Simulation summary

tetragonal potassium tetrachloroplatinate (K2PtCl4) (P4/mmm)
functional: r2SCAN+SOC
SOC-induced valence-band spin splitting: 0.00 meV
α (VB spin splitting): 0.00 eV Å
spin-orbit-induced spin splitting in the conduction band: 0.00 meV
spin-splitting parameter α of the conduction band: 0.00 eV Å

orthorhombic BaLiK2Br5 (Cmc2_1)
functional: r2SCAN+SOC
SOC-induced valence-band spin splitting: 2 meV
α (VB spin splitting): 0.10 eV Å
spin-orbit-induced spin splitting in the conduction band: 0.00 meV

triclinic C9H15NO7S (P1)
functional: r2SCAN+SOC
SOC-induced valence-band spin splitting: 0.00 meV
spin-orbit-induced spin splitting in the conduction band: 1 meV

monoclinic BiYO4 (P2/c)
functional: r2SCAN+SOC
SOC-induced valence-band spin splitting: 0.00 meV
α (VB spin splitting): 0.00 eV Å
spin-orbit-induced spin splitting in the conduction band: 0.00 meV
spin-splitting parameter α of the conduction band: 0.00 eV Å

Rb3K2InI6 (C2/m)
functional: r2SCAN+SOC
SOC-induced valence-band spin splitting: 0.00 meV
α (VB spin splitting): 0.00 eV Å
spin-orbit-induced spin splitting in the conduction band: 0.00 meV
spin-splitting parameter α of the conduction band: 0.00 eV Å

orthorhombic Li2FrP (Pmmn)
functional: r2SCAN+SOC
SOC-induced valence-band spin splitting: 0.00 meV
α (VB spin splitting): 0.00 eV Å
spin-orbit-induced spin splitting in the conduction band: 0.00 meV
spin-splitting parameter α of the conduction band: 0.00 eV Å

NaCa2LaO4 (P2/m)
functional: r2SCAN+SOC
SOC-induced valence-band spin splitting: 0.00 meV
α (VB spin splitting): 0.00 eV Å
spin-orbit-induced spin splitting in the conduction band: 0.00 meV
spin-splitting parameter α of the conduction band: 0.00 eV Å

monoclinic PtPb2Br8 (C2/m)
functional: r2SCAN+SOC
SOC-induced valence-band spin splitting: 0.00 meV
α (VB spin splitting): 0.00 eV Å
spin-orbit-induced spin splitting in the conduction band: 0.00 meV
spin-splitting parameter α of the conduction band: 0.00 eV Å